DFT results

[HSE06@PBE] Ba₃ZrSn₂O₉ (space group P4/mmm), P = 2 GPa: computed energy gap = 3.3 eV
[LDA] AsSbSe2Te (space group R3m) (remark: doubtful: the k-points may have missed a band edge, or a crossing of bands): computed Eg^dir = 0.175 eV
[PBEsol] Sc2InN3 (space group Immm) (remark: doubtful): direction-averaged hole mass mh (harmonic mean) = 0.593 m_e
[Tersoff (force field)] ordered Si₀.₅Ge₀.₅ (space group P3m1), under biaxial strain of +1.2% in the (0001) plane: lowest Γ-point phonon frequency excluding acoustic modes (imaginary reported as negative) = 97.03 cm^-1
[HSE06] SnSSe, sheet, +0.8% biaxial strain in its plane (remark: doubtful): electron affinity (EA) = 5.1 eV
[LDA (VWN)] NbWCo₆ (space group P6̄m2), under biaxial strain of -2.4% in the (0001) plane: DOS near EF (about ±0.2 eV) = 0.944 states/eV per atom
[r²SCAN] PbSiCSn (space group P3m1): DOS near EF (about ±0.2 eV) = 0.292 states/eV per atom, average Fermi velocity = 8.254 10⁵ m/s
[PET-OMAD-S (machine-learned potential)] ordered In₀.₁₂₅Ga₀.₈₇₅P₀.₆₂₅As₀.₃₇₅ (space group Cm): V/N = 22 Å³/atom
[PBE+D3(BJ)] NbSeTe (space group P3m1), under biaxial strain of +1.5% in the (0001) plane: V/N = 23 Å³/atom
[PBE] Ga₃PAs₂ (space group P3m1): computed Eg^dir = 0.476 eV
[PBEsol] Co2ZnC (space group Fm-3m) (remark: without LO-TO splitting): highest optical phonon frequency at Γ = 318 cm^-1
[GFN1-xTB (tight binding)] ZrSi₅N₈ (space group Pm), under biaxial strain of +1.5% in the (010) plane: V/N = 12 Å³/atom
[r²SCAN] KScSiO₄ (space group P6₃): V/N = 17 Å³/atom
[PBE] Cd₃SeTe₂ (space group Imm2), at the lattice parameters of Hg₃SeTe₂: computed energy gap = 0.4 eV
[r²SCAN] sphalerite-type CdTe, -0.5% axial strain in the [001] direction: computed Eg^dir = 1.144 eV [measured: unstrained CdTe (zincblende, F-43m): band gap = 1.56 eV (300 K)]
[PBEsol] PtNi₂Al₃ (space group Fmm2), -1.2% axial strain in the [100] direction: DOS near EF (about ±0.2 eV) = 0.400 states/eV per atom, ΔE vs. the undeformed cell = 1.413 meV/atom, uniaxial stress (+ tensile, − compressive) = -2.705 GPa